Within scalar-relativistic LDA, a free pair of neutral barium and iridium atoms (lowest-lying state found, measured from the free-atom dissociation limit) (remark: not checked against measurements; lacks spin-orbit coupling, which matters here) is found to have a potential energy of interaction with the atoms 1.2 Å apart of 123.1 eV, a potential energy of interaction with the atoms 1.3 Å apart of 75.03 eV, a potential energy of interaction with the atoms 1.4 Å apart of 44.63 eV, a potential energy of interaction with the atoms 1.5 Å apart of 25.25 eV, a potential energy of interaction with the atoms 1.6 Å apart of 12.87 eV and a potential energy of interaction with the atoms 1.8 Å apart of 0.196 eV.
perovskite-type SrHfO3 in which silicon replaces 1 of the hafnium atoms in 8 formula units (R-3, cell relaxed at zero pressure) was studied in HSE06 on r2SCAN+rVV10 geometries (remark: not checked against measurements), where its theoretical band gap equals 5.66 eV.
low-density amorphous InGaZnO4 (mass density 5.24 g/cm³) containing an O_i defect (charge -1, with O bonded to Zn at 1.92 Å, Ga at 2.19 Å, In at 2.27 Å) was studied in r2SCAN (remark: a learned potential made the glass; a lower form of another sort isn't counted; the holes would rather be in the valence band), where its q_Bader of that O equals -0.88 e.
A suspended 0.61 nm diameter [110]-oriented nanowire of cobalt metal (Co) in Fm-3m (periodic cell containing 7 atoms) was studied in RPBE on rescaled PBEsol geometries (remark: a lower magnetic state may have been missed), where its g(EF), electronic density of states per atom at the Fermi level equals 1.97 states/(eV atom).
Within r2SCAN ΔSCF on r2SCAN+rVV10 geometries, a surface Cu atom (bonded to 9 Cu, and to Si of the adsorbate; level with the adsorbate-free surface's top heavy atom) beside reacted SiCl4 (split into Cl3Si (on Cu) and Cl (on Cu)) on bare Cu(111) (coverage 1.14 per nm²) (remark: its lab check passed, but had no case like this; other products may be lower) is found to have an EB(Cu 2p3/2) (EF = 0, calibrated to one experimental line) of 933.28 eV, a ΔEB(Cu 2p3/2) relative to the substrate line of 0.47 eV, an initial-state component of the Cu 2p3/2 binding energy shift with respect to the substrate line of 0.69 eV and a screening component of the substrate-referenced copper 2p3/2 binding-energy shift of -0.22 eV.
Within ωB97M-V/C-PCM//B3LYP-D4, the Nb(O)(OH)2(ONb(O)(OH)2) → P(O)(OH)2(ONb(O)(OH)2) step in water (consuming H3PO4 and releasing Nb(O)(OH)3) (solutes in molecular (undissociated) form, 1 M in pure water, implicit solvation only) (remark: checked against only a few measurements) is found to have a ΔrG(25 °C) of 7.2 kJ mol⁻¹.
Within r2SCAN molecular dynamics, one impact of a neutral 15 eV Ar atom on bare silicon (100) with p(2×2) dimer buckling (incident along the normal, aimed at a point 0.1 Å from the middle of the widest gap between the top atoms, on a line that passes 2.00 Å from Si 1.4 Å below the top and 0.10 Å from Si 2.7 Å below the top, slab at 0 K, depths below the host's highest atom, negative above it) (remark: one trajectory, not a mean) is found to have a depth of the projectile at t = 1.3 fs of -2.19 Å, a depth of the projectile at t = 8.9 fs of -1.54 Å, a depth of the projectile at t = 16.6 fs of -0.89 Å, a depth of the projectile at t = 24.4 fs of -0.24 Å, a depth of the projectile at t = 32.8 fs of 0.40 Å and a depth of the projectile at t = 46.5 fs of 1.14 Å.
Within PBEsol ΔSCF on r2SCAN+rVV10 geometries, a C atom (in a molecule with no bond to the surface; bonded to 2 H and 2 C; C-C 1.52 Å) of intact adsorbed butanal on α-cristobalite SiO2(101) with 4.9 single silanols per nm² (coverage 0.61 per nm²) (remark: its lab check passed, but had no case like this; at best metastable, as a reacted form is lower) is found to have a binding energy Eb of the carbon 1s level with respect to the vacuum level of the surface without adsorbates (calibrated to one measured line) of 290.77 eV.
Within harmonic transition-state theory on r2SCAN+rVV10//rev-vdW-DF2, the reaction RhCl(CO)2* + B* → Rh(CO)2* + BCl* on Rh(111) precovered with 23.8 B per nm² (1.01 nm² cell) (remark: the same calculation in rev-vdW-DF2 missed its lab check on clean surfaces' barriers; the surface itself rearranges; an adsorbed state may be short-lived; it may split as it lands; the layer has a lower arrangement that the search missed; the barrier may be too high, as the path starts above the reactants' lowest state; the layer rearranges into a lower form than its reference; the slab's lower magnetic state isn't used; may be too fast, as any rise to the separated fragments isn't counted) is found to have a log10 k_fwd (s⁻¹ per site, unit coverages) at 200 °C of -9.3, a log10 k_fwd (s⁻¹ per site, unit coverages) at 300 °C of -5.4 and a log10 k_fwd (s⁻¹ per site, unit coverages) at 400 °C of -2.7.
Within rev-vdW-DF2, AsH3 adsorbed on bare RuAl(110) (coverage 1.00 per nm², intact) (remark: the same calculation in r2SCAN+rVV10 missed its lab check; at best metastable, as a reacted form is lower in r2SCAN+rVV10) is found to have an adsorption energy E_ads (negative = exothermic) of -1.33 eV.
Within r2SCAN, a Si vacancy with added 2 H near the interface of SiO2 on Si(001) (model 3) (z = 3.4 Å into Si, with z = 0 at interface 1) (remark: one site in one model; a nearby site is lower; a lower state of another sort isn't counted; includes a wider rearrangement of the stack; not checked against measurements) is found to have a binding energy (positive if bound) relative to 2 separate atoms of interstitial H 8.3 Å into the Si (Fermi level at the VBM of Si) of 3.47 eV and a binding energy (positive if bound) relative to 2 separate atoms of interstitial H 8.3 Å into the Si (Fermi level at mid-gap of Si) of 4.23 eV.
Within HSE06 on r2SCAN geometries, an O atom (neighbours Ga at 1.83 Å (which has 3 O), Zn at 1.93 Å (4 O), Zn at 1.96 Å (4 O); 2.92 Å from the defect) at an O vacancy (charge +1; the missing O was bonded to 1 Ga and 3 Zn; nearest metals Ga at 2.0 Å, Zn at 2.2 Å, Zn at 2.3 Å, Zn at 2.7 Å and Zn at 3.3 Å) in amorphous Ga-Zn mixed oxide with a molar Ga-to-Zn ratio of 1:2 (remark: a learned potential made the glass; this form is never the stable one in HSE06) is found to have a s contribution to the local spin moment in the PAW sphere of 0.008 electrons and a p-orbital spin population in the atom's PAW sphere of 0.076 electrons.
gaseous HfCp(OMe)2⁻ (singlet, anion of: (cyclopentadienyl)dimethoxohafnium) was studied in ωB97X-D3(BJ) (remark: more diffuse functions might bind the anion more; the ion is at best metastable), where its center-to-ligand d_min(Hf–C) equals 2.444 Å, its maximum centre-to-ligand Hf–C distance equals 2.607 Å, its central atom–ligand distance d(Hf–O) equals 1.968 Å, its minimum Cp–Hf–O angle equals 115 degrees, its ∠(Cp–Hf–O)_max equals 130 degrees and its oxygen–hafnium–oxygen angle equals 115 degrees.
electron-impact dissociative attachment of VS2 gas forming VS and S⁻ was studied in CCSD(T)//ωB97X-D3(BJ) (remark: not checked against measurements; some of this molecule's thresholds have a large triples correction; spin-contaminated), where its 0 K thermochemical limit for the reaction equals 2.31 eV.
Within rev-vdW-DF2//r2SCAN+rVV10, RuO4 adsorbed on a full inhibitor layer of hexanethiol (bound by HexSH → C6H13S* + ½ H2; 5.7 per nm²), less one molecule per cell, on clean (0001) surface of ruthenium (in-plane cell area 1.57 nm²) (remark: not checked against measurements) is found to have an adsorption energy for molecular (undissociated) adsorption, negative if favorable of -3.62 eV.
Within r2SCAN+rVV10, a vacancy of O at the 180° domain wall on (100) in polar orthorhombic (Pca21) ZrO2 (with the tetragonal pattern reversed and the polar layers in register, charge +2, defect at (0.25, 0.25, 0.25) of the non-polar parent's cell, 4-fold O site, one defect per 51 Å² of wall, wall moving with oxygen crossing the cation plane) (remark: not checked against measurements; the wall slides freely from some places; uncorrected for its images' field, which can attract the wall) is found to have an overall activation energy for the domain wall to cross the defect, easier direction of 0.390 eV and a highest overall energy barrier for domain-wall motion past the defect in the harder direction of 0.392 eV.
Ta at the Σ9 (114)[1-10] symmetric tilt grain boundary in bcc Mo (one solute atom per 0.84 nm²) was studied in r2SCAN (remark: only its sign was checked against measurements), where its effect of solute on work of separation, per solute atom, Rice-Wang (positive = cohesion-enhancing, negative = embrittling), without solute rearrangement to other surface sites equals 0.53 eV and its W_sep(segregated) − W_sep(clean), as-cleaved solute position equals 0.10 J m⁻².
The etch step (*Si)2(*SiCl)GeCl + HCl(g) → (*Si)2GeCl2 + *SiHCl (HCl breaking the Ge-Si dimer bond) on Si0.5Ge0.5(100)-(2×1), with one Cl on each dimer atom (at a site where one Ge atom starts bonded to Cl at 2.16, Si at 2.40, Si at 2.41, Si at 2.46 Å, 1.22 nm² cell) was studied in transition-state theory on ωB97M-V//r2SCAN+rVV10 (remark: r2SCAN+rVV10 missed its lab check on barriers; one random arrangement of the alloy), where its log10 of the rate of passing over the activation barrier in s⁻¹ per available site, gas reactant at 1 Torr, 25 °C equals -27.0, its log10 of the rate of passing over the activation barrier in s⁻¹ per available site, gas reactant at 1 Torr, 250 °C equals -14.2, its log10 of the rate of passing over the activation barrier in s⁻¹ per available site, gas reactant at 1 Torr, 600 °C equals -7.3 and its log10 of the kinetic constant in s⁻¹ for the adsorbed molecule passing over the barrier at 25 °C equals -20.2.
Within HSE06 on r2SCAN geometries, an O atom (bonded to 3 In at 2.11 to 2.17 Å) in amorphous In-Ga mixed oxide with a molar In-to-Ga ratio of 3:1 (quenched structure 4, no defects) (remark: such values missed their lab check; a learned potential made the glass) is found to have a ¹⁷O quadrupole coupling C_Q (eQV_zz/h) of 4.05 MHz.
Sn(OtBu)4 adsorbed on hydroxylated α-Al2O3(0001), with 15.3 bridging OH per nm² (coverage 0.73 × 10¹⁴ cm⁻², molecular state) was studied in r2SCAN+rVV10, where its surface deformation energy equals 0.01 eV, its adsorbate preparation energy equals 0.10 eV, its interaction energy between the deformed adsorbate and the deformed surface equals -1.03 eV and its non-local van der Waals contribution to the adsorption energy equals -0.75 eV.
Within PBE0-D3(BJ)//ωB97X-D3(BJ), the FeI2(CO)⁻ + CO channel of dissociative attachment to FeI2(CO)2 in the gas phase (remark: not checked against measurements; a ground state's spin is unsure) is found to have a 0 K thermochemical limit for the reaction of -2.14 eV.
wurtzite Al0.67Sc0.33N with Ca on 2.08% of the cation sites and Hf on 2.08% of the cation sites (stress-free, one quasi-random Al30Sc16HfCaN48 cell, single domain) was studied in LDA (remark: not checked against measurements), where its elastic modulus C11 equals 299 GPa, its elastic modulus C12 equals 158 GPa, its elastic modulus C13 equals 141 GPa, its elastic modulus C33 equals 176 GPa and its elastic modulus C44 equals 101 GPa.
Within r2SCAN-D4//ωB97X-D3(BJ), the reactant complex of the gas-phase abstraction Ir(acac)(cod) + H → Ir(cyclo[CH2CH2CHCHCH2CHCHCH])(acac) + H2 (doublet; acac: acetylacetonate, cod: 1,5-cyclooctadiene) (remark: not checked against measurements) is found to have a ΔH_298 with respect to the isolated reactants of -137.6 kJ mol⁻¹.
Mo-terminated A15 Mo3Si(110) with a flat, clean surface (cut with its top layer 0.86 Å above the next (Mo) layer, termination variant 1, primitive surface cell) was studied in PBEsol + Boltzmann transport (remark: the same calculation in r2SCAN missed its lab check on pure metals), where its degree of diffuse electron scattering, 1 - p (0 when purely specular) equals 0.346, its resistivity size-effect coefficient per surface, Δρ × t, thick-film limit, average over current directions equals 5.98 μΩ cm nm, its excess resistivity × film thickness per surface, thick-film limit, for current flow along [001] equals 2.57 μΩ cm nm, its excess resistivity × film thickness per surface, thick-film limit, for current flow along [1-10] equals 9.29 μΩ cm nm, its 1 - p, unrelaxed (0 for a specular surface) equals 0.398 and its resistivity increase due to surface scattering times film thickness, per surface, for thick films with specularity set to zero equals 17.30 μΩ cm nm.